First-principles data

HSE06 run on Au2AgIn (I-4m2), (100) surface, 4.1 Å film (remark: doubtful) finished: density of states within about 0.2 eV of the Fermi energy = 0.197 states/eV per atom
HISS run on Ca8Rh (Fm-3m) (remark: doubtful) finished: density of states within about 0.2 eV of the Fermi energy = 0.587 states/eV per atom
r²SCAN run on Ti5PtZn2 (I4/mmm), (100) face, 5.7 Å thin film finished: density of states within about 0.2 eV of the Fermi energy = 1.459 states/eV per atom
r²SCAN run on L12 NbRu3, (311) face, 7.0 Å thin film finished: density of states within about 0.2 eV of the Fermi energy = 1.030 states/eV per atom
optB88-vdW run on PtCuAl (F-43m), (110) face, 8.2 Å thin film finished: density of states within about 0.2 eV of the Fermi energy = 0.389 states/eV per atom
optB86b-vdW run on Mg2B (C2/m), (010) surface, 9.4 Å film (remark: doubtful) finished: density of states within about 0.2 eV of the Fermi energy = 0.355 states/eV per atom
LDA run on triiron aluminide (P63/mmc), (10-11) face, 9.0 Å thin film finished: density of states within about 0.2 eV of the Fermi energy = 0.876 states/eV per atom, spin polarization ratio near the Fermi energy = -49.31 %, largest single-site spin moment (m_max) = 2.799 Bohr magnetons
PBEsol run on PtSeTe (P21/m), (010) face, 9.8 Å thin film finished: density of states within about 0.2 eV of the Fermi energy = 0.397 states/eV per atom
PBEsol run on PdNi4 (I4/mmm), (110) face, 9.0 Å thin film finished: density of states within about 0.2 eV of the Fermi energy = 1.688 states/eV per atom, spin polarization ratio near the Fermi energy = -77.22 %, largest single-site spin moment (m_max) = 0.815 Bohr magnetons
PBEsol run on CaRhSb2 (P4/nmm), (100) face, 10.8 Å thin film (remark: doubtful) finished: density of states within about 0.2 eV of the Fermi energy = 0.466 states/eV per atom
HISS run on Sc2HfZn6 (P6/mmm), (10-10) face, 19.3 Å thin film finished: density of states within about 0.2 eV of the Fermi energy = 0.559 states/eV per atom
r²SCAN run on CrRh2 (P-62m), (10-10) face, 12.2 Å thin film (remark: doubtful) finished: density of states within about 0.2 eV of the Fermi energy = 1.040 states/eV per atom, spin polarization ratio near the Fermi energy = 50.14 %, largest single-site spin moment (m_max) = 3.450 Bohr magnetons
HSE12s run on PdSnSe3 (P21/m) finished: density of states within about 0.2 eV of the Fermi energy = 0.311 states/eV per atom
r²SCAN run on AuSn4Sb (C2/c), (001) surface, 8.8 Å film finished: density of states within about 0.2 eV of the Fermi energy = 0.473 states/eV per atom
PBEsol run on MoIr, slab cut parallel to the (110) plane, film thickness ~10 Å, {100}-oriented with respect to the parent cubic axes, Co in place of the outermost Ir finished: density of states within about 0.2 eV of the Fermi energy = 1.070 states/eV per atom, spin polarization ratio near the Fermi energy = -17.79 %
PBEsol+D3(BJ) run on CaAu2Si2 (I4/mmm), (100) surface, 8.6 Å film finished: density of states within about 0.2 eV of the Fermi energy = 0.323 states/eV per atom
HSE06 run on Ta2W, slab cut parallel to the (001) plane, thickness t ≈ 10 Å finished: density of states within about 0.2 eV of the Fermi energy = 0.381 states/eV per atom
HSE06 run on HfTaCN (P3m1), (11-20) face, 9.3 Å thin film finished: density of states within about 0.2 eV of the Fermi energy = 0.318 states/eV per atom
SG4 run on diyttrium carbide electride (remark: doubtful: the average over energy may be far from the value at the Fermi level itself, and can even change the other way) finished: density of states within about 0.2 eV of the Fermi energy = 0.923 states/eV per atom
HISS run on Sc2Hf2N3 (C2/m) finished: density of states within about 0.2 eV of the Fermi energy = 0.225 states/eV per atom
r²SCAN run on HgSn3SbP (P21/m), (010) surface, 6.0 Å film finished: density of states within about 0.2 eV of the Fermi energy = 0.227 states/eV per atom
r2SCAN+SOC run on Ti3Ir2Pd (P4/mmm), (110) surface, 8.1 Å film finished: density of states within about 0.2 eV of the Fermi energy = 0.897 states/eV per atom
MS1 run on Sc2PdSi2, slab cut parallel to the (100) plane, with a thickness of about 13 Å, orientation given in the ordered crystal's own axes finished: density of states within about 0.2 eV of the Fermi energy = 0.567 states/eV per atom
r²SCAN run on HfMo2Ga2, (100) film, about 10 Å thick (on the ordered crystal's own axes), with Al for the outermost Ga finished: density of states within about 0.2 eV of the Fermi energy = 0.641 states/eV per atom
r²SCAN run on Ni2AuSn2 (P3m1), (11-20) surface, 8.5 Å film finished: density of states within about 0.2 eV of the Fermi energy = 0.568 states/eV per atom
LDA run on TiNb, slab cut parallel to the (110) plane, thickness ≈ 10 Å, Al substituted for the outermost Nb finished: density of states within about 0.2 eV of the Fermi energy = 1.304 states/eV per atom
HSE12s run on Pt2Ag3 (R-3m), (10-11) surface, 9.6 Å film finished: density of states within about 0.2 eV of the Fermi energy = 0.344 states/eV per atom
PBEsol run on Cu2Si (P-62m), (10-10) face, 9.9 Å thin film finished: density of states within about 0.2 eV of the Fermi energy = 0.308 states/eV per atom
LDA run on RhNi (I41/amd), (100) face, 9.0 Å thin film finished: density of states within about 0.2 eV of the Fermi energy = 1.899 states/eV per atom
HSE06 run on LuPtSn (P-62m), (10-10) face, 19.1 Å thin film finished: density of states within about 0.2 eV of the Fermi energy = 0.370 states/eV per atom
PBEsol run on Nb5IrRh4 (P4/mmm), (101) face, 11.2 Å thin film finished: density of states within about 0.2 eV of the Fermi energy = 0.873 states/eV per atom
WC run on Hf5C4N (C2/m), (110) face, 12.3 Å thin film finished: density of states within about 0.2 eV of the Fermi energy = 0.253 states/eV per atom